{"formula": "TiBi3Ag3S8", "sg": "R-3m, #166", "xc": "r2SCAN", "field gradient Vzz (Ag) [×10²¹ V/m²]": 1.17, "field gradient's asymmetry (Ag)": 0.58, "field gradient Vzz (Bi) [×10²¹ V/m²]": 6.01, "field gradient's asymmetry (Bi)": 0.02, "quadrupole coupling size (Bi) [MHz]": 61.3, "highest NQR line (Bi) [MHz]": 10.2}
{"formula": "Ga2GeO4F2", "sg": "Pnma, #62", "xc": "r2SCAN", "field gradient Vzz (Ga) [×10²¹ V/m²]": -2.23, "field gradient's asymmetry (Ga)": 0.24, "quadrupole coupling size (Ga) [MHz]": 9.20, "highest NQR line (Ga) [MHz]": 4.65, "field gradient Vzz (Ge) [×10²¹ V/m²]": -1.20, "field gradient's asymmetry (Ge)": 0.85}
{"formula": "Ga3InSc5", "sg": "P63/mcm, #193", "xc": "r2SCAN", "states at the Fermi level [per eV per atom]": 0.72}
{"formula": "GaLaBaO4", "sg": "P212121, #19", "xc": "r2SCAN", "elastic constant (C11) [GPa]": 196, "elastic constant (C12) [GPa]": 54.5, "elastic constant (C13) [GPa]": 75.5, "elastic constant (C22) [GPa]": 155, "elastic constant (C23) [GPa]": 82.4, "elastic constant (C33) [GPa]": 196}
{"formula": "Zn6SrSi2", "sg": "P4/mmm, #123", "xc": "r2SCAN", "colour CIELAB (L*)": 83, "colour CIELAB (a*)": 2, "colour CIELAB (b*)": -2, "colour CIELAB (C*)": 3}
{"formula": "ZrPdSrTe3", "sg": "P21/m, #11", "xc": "r2SCAN+rVV10", "volume [Å³/atom]": 27.7}
{"formula": "Au3V2Sb4", "sg": "P63/mmc, #194", "xc": "r2SCAN", "formation energy [eV/atom]": -0.08}
{"formula": "PuSrRb2Br6", "sg": "P21/c, #14", "xc": "r2SCAN+U", "mean Bader charge (Rb) [e]": 0.86, "mean Bader charge (Sr) [e]": 1.59, "mean Bader charge (Pu) [e]": 1.51, "mean Bader charge (Br) [e]": -0.81}
{"formula": "SnInAu14", "sg": "P4/mmm, #123", "xc": "r2SCAN", "formation energy [eV/atom]": -0.02}
{"formula": "NpRa4N5", "sg": "I4, #79", "xc": "r2SCAN", "mean Bader charge (Ra) [e]": 1.39, "mean Bader charge (Np) [e]": 2.30, "mean Bader charge (N) [e]": -1.57}
{"formula": "RbTl2F3", "sg": "Pmc21", "xc": "HSE06", "computed band gap [eV]": 3.18}
{"formula": "InZnMn4C2", "sg": "P-6m2, #187", "xc": "r2SCAN", "absorption of a small sphere in water (400 to 700 nm) [μm²/μm³]": 13, "absorption of a small sphere in water (700 to 1350 nm) [μm²/μm³]": 5.1}
{"formula": "Au2Th", "sg": "P6/mmm, #191", "xc": "r2SCAN", "permittivity at 633 nm (ε1)": -8.3, "permittivity at 633 nm (ε2)": 18}
{"formula": "Hf6IrSb2", "sg": "P-62m", "xc": "r2SCAN", "electrons per atom (filled shells, Sb 5p)": 3.6, "band centre from the Fermi level (filled shells, Sb 5p) [eV]": -3.97}
{"formula": "Co2Fe13", "sg": "C2/m, #12", "xc": "r2SCAN", "states at the Fermi level per eV per atom of its element (Fe 3d)": 0.65, "states at the Fermi level per eV per atom of its element (Co 3d)": 0.29}
{"formula": "ZrCrPd14", "sg": "P4/mmm", "xc": "r2SCAN", "nearest neighbours (Cr–Pd) [Å]": 2.76, "nearest neighbours (Pd–Pd) [Å]": 2.77, "nearest neighbours (Zr–Pd) [Å]": 2.77}
{"formula": "ordered CuIn0.5Al0.5S2", "sg": "I-4, #82", "xc": "r2SCAN", "mean Bader basin volume (Cu) [Å³]": 14.1, "mean Bader basin volume (In) [Å³]": 18.2, "mean Bader basin volume (Al) [Å³]": 5.4, "mean Bader basin volume (S) [Å³]": 26.6}
{"formula": "W2CuCaO8", "sg": "P-1, #2", "xc": "r2SCAN", "electron density of states mass [m_e]": 8.0, "effective density of conduction states at 300 K [per cm³]": 5.7e+20, "distance to the next conduction band of its spin [eV]": 1.96, "hole mass [m_e]": 2.2, "hole density of states mass [m_e]": 3.9, "effective density of valence states at 300 K [per cm³]": 2e+20}
{"formula": "Cd2PbCl6", "sg": "P-31m, #162", "xc": "r2SCAN+rVV10", "field gradient Vzz (Pb) [×10²¹ V/m²]": 0.40, "field gradient's asymmetry (Pb)": 0.00, "field gradient Vzz (Cd) [×10²¹ V/m²]": 0.54, "field gradient's asymmetry (Cd)": 0.00, "field gradient Vzz (Cl) [×10²¹ V/m²]": -9.38, "field gradient's asymmetry (Cl)": 0.36}
{"formula": "RhNi3La2Si4", "sg": "P-4m2, #115", "xc": "r2SCAN", "shear modulus [GPa]": 69.7, "Young's modulus [GPa]": 178, "Poisson ratio": 0.28, "density [g/cm³]": 6.78, "hydrostatic bulk modulus [GPa]": 133, "universal anisotropy index": 0.62}
{"formula": "AlN2H6Br3", "sg": "C2/m, #12", "xc": "r2SCAN+rVV10", "energy above hull [meV/atom]": 15, "cohesive energy [eV/atom]": 3.45, "density [g/cm³]": 3.01}
{"formula": "BaAlSn3", "sg": "I4mm", "xc": "r2SCAN", "mean Bader basin volume (Ba) [Å³]": 29.2, "mean Bader basin volume (Al) [Å³]": 16.7, "mean Bader basin volume (Sn) [Å³]": 34.3}
{"formula": "PdNiCsF5", "sg": "Imma, #74", "xc": "r2SCAN+U", "gap slope with pressure [meV/GPa]": -83.8, "computed gap slope with log volume [eV]": 3.50, "computed least direct gap slope with log volume [eV]": 3.05, "log moment slope with log volume": 0.02, "hydrostatic bulk modulus [GPa]": 41.8}
{"formula": "NH4ZnBr3", "sg": "P1, #1", "xc": "r2SCAN+rVV10", "electron mass (at 19° from c) [m_e]": 0.38, "electron mass (at 12° from [110]) [m_e]": 0.41, "electron mass (at 30° from [1−10]) [m_e]": 0.42}
{"formula": "aluminum phosphate-11", "sg": "Ima2, #46", "xc": "r2SCAN", "electron density of states mass [m_e]": 0.62, "effective density of conduction states at 300 K [per cm³]": 1.2e+19, "distance to the next conduction band [eV]": 1.02, "hole mass [m_e]": 5.2, "hole density of states mass [m_e]": 7.3, "effective density of valence states at 300 K [per cm³]": 4.9e+20}
{"formula": "W4LuNa5O16", "sg": "I41/a, #88", "xc": "r2SCAN", "gap slope with pressure [meV/GPa]": -7.4, "computed gap slope with log volume [eV]": 0.43, "computed least direct gap slope with log volume [eV]": 0.43, "hydrostatic bulk modulus [GPa]": 57.5}
{"formula": "Ru4V3Ge", "sg": "Pmmm, #47", "xc": "r2SCAN", "magnetisation [T]": 0.24, "spin polarisation at Fermi level [%]": 72}
{"formula": "ZrRh2Sb", "sg": "P63/mmc, #194", "xc": "r2SCAN", "electrons per atom (filled shells, Sb 5p)": 3.4, "band centre from the Fermi level (filled shells, Sb 5p) [eV]": -4.23}
{"formula": "FeTa4Ge", "sg": "P4/mcc, #124", "xc": "r2SCAN", "plasma frequency [eV]": 1.72, "rms Fermi velocity [×10⁵ m/s]": 1.83, "resistivity times mean free path [×10⁻¹⁶ Ω m²]": 34.8, "lowest plasma frequency [eV]": 1.65, "highest plasma frequency [eV]": 1.84, "resistivity times mean free path along best axis [×10⁻¹⁶ Ω m²]": 33.1}
{"formula": "PdRaPoO6", "sg": "P312, #149", "xc": "HSE06", "computed band gap [eV]": 2.97}
{"formula": "Li2CaPuO6", "sg": "R-3", "xc": "r2SCAN", "formation energy [eV/atom]": -2.35}
{"formula": "CrLaSi2", "sg": "Cmcm, #63", "xc": "r2SCAN", "magnetic moment [μB/atom]": 0.00}